Computed values

Crystal	System	Theory	Remark	Result
a-InGaZnO4 (cooling rate 3 K/ps)	24 Ga atoms, non-defective cell, melt-quench realization 2	DFT (r2SCAN)	not checked against measurements; a learned potential made the glass	average initial-state Ga 1s binding energy shift of the 21 atoms coordinated by 4 O, relative to the average over all Ga atoms 0.02 eV; average initial-state Ga 1s binding energy shift of the 3 atoms coordinated by 5 O, relative to the average over all Ga atoms -0.14 eV
non-crystalline In–Ga–Zn oxide with [In]:[Ga]:[Zn] = 4:2:3	16 Ga atoms, non-defective cell, melt-quench realization 4	DFT (r2SCAN)	not checked against measurements; a learned potential made the glass	average initial-state Ga 1s binding energy shift of the 11 atoms coordinated by 4 O, relative to the average over all Ga atoms 0.02 eV; average initial-state Ga 1s binding energy shift of the 5 atoms coordinated by 5 O, relative to the average over all Ga atoms -0.05 eV
non-crystalline Ga-Zn oxide of metal composition Ga:Zn = 1:2	24 Ga atoms, non-defective cell, melt-quench realization 1	DFT (r2SCAN)	not checked against measurements; a learned potential made the glass	average initial-state Ga 1s binding energy shift of the 21 atoms coordinated by 4 O, relative to the average over all Ga atoms 0.00 eV; average initial-state Ga 1s binding energy shift of the 3 atoms coordinated by 5 O, relative to the average over all Ga atoms 0.01 eV
non-crystalline In–Ga–Zn oxide with [In]:[Ga]:[Zn] = 2:2:1	28 Ga atoms, non-defective cell, melt-quench realization 4	DFT (r2SCAN)	not checked against measurements; a learned potential made the glass	average initial-state Ga 1s binding energy shift of the 21 atoms coordinated by 4 O, relative to the average over all Ga atoms 0.02 eV; average initial-state Ga 1s binding energy shift of the 7 atoms coordinated by 5 O, relative to the average over all Ga atoms -0.07 eV
non-crystalline In-Ga oxide of metal composition In:Ga = 1:1	36 Ga atoms, non-defective cell, melt-quench realization 4	DFT (r2SCAN)	not checked against measurements; a learned potential made the glass	average initial-state Ga 1s binding energy shift of the 27 atoms coordinated by 4 O, relative to the average over all Ga atoms 0.03 eV; average initial-state Ga 1s binding energy shift of the 8 atoms coordinated by 5 O, relative to the average over all Ga atoms -0.11 eV
non-crystalline In–Ga–Zn oxide with [In]:[Ga]:[Zn] = 1:2:1	36 Ga atoms, non-defective cell, melt-quench realization 4	DFT (r2SCAN)	not checked against measurements; a learned potential made the glass	average initial-state Ga 1s binding energy shift of the 25 atoms coordinated by 4 O, relative to the average over all Ga atoms 0.02 eV; average initial-state Ga 1s binding energy shift of the 11 atoms coordinated by 5 O, relative to the average over all Ga atoms -0.06 eV
amorphous In-Ga-Zn oxide (In:Ga:Zn = 1:3:2)	36 Ga atoms, defect-free, quenched sample 3	DFT (r2SCAN)	not checked against measurements; a learned potential made the glass	average initial-state Ga 1s binding energy shift of the 22 atoms coordinated by 4 O, relative to the average over all Ga atoms 0.03 eV; average initial-state Ga 1s binding energy shift of the 14 atoms coordinated by 5 O, relative to the average over all Ga atoms -0.05 eV
non-crystalline In–Ga–Zn oxide with [In]:[Ga]:[Zn] = 3:1:1	14 Ga atoms, non-defective cell, melt-quench realization 4	DFT (r2SCAN)	not checked against measurements; a learned potential made the glass	average initial-state Ga 1s binding energy shift of the 12 atoms coordinated by 4 O, relative to the average over all Ga atoms 0.04 eV
non-crystalline In–Ga–Zn oxide with [In]:[Ga]:[Zn] = 10:1:1	6 Ga atoms, non-defective cell, melt-quench realization 3	DFT (r2SCAN)	not checked against measurements; a learned potential made the glass	average initial-state Ga 1s binding energy shift of the 3 atoms coordinated by 5 O, relative to the average over all Ga atoms 0.06 eV
non-crystalline In–Ga–Zn oxide with [In]:[Ga]:[Zn] = 3:1:2	12 Ga atoms, non-defective cell, melt-quench realization 4	DFT (r2SCAN)	not checked against measurements; a learned potential made the glass	average initial-state Ga 1s binding energy shift of the 9 atoms coordinated by 4 O, relative to the average over all Ga atoms -0.01 eV; average initial-state Ga 1s binding energy shift of the 3 atoms coordinated by 5 O, relative to the average over all Ga atoms 0.04 eV
non-crystalline In–Ga–Zn oxide with [In]:[Ga]:[Zn] = 4:1:1	12 Ga atoms, non-defective cell, melt-quench realization 2	DFT (r2SCAN)	not checked against measurements; a learned potential made the glass	average initial-state Ga 1s binding energy shift of the 7 atoms coordinated by 4 O, relative to the average over all Ga atoms -0.02 eV; average initial-state Ga 1s binding energy shift of the 5 atoms coordinated by 5 O, relative to the average over all Ga atoms 0.03 eV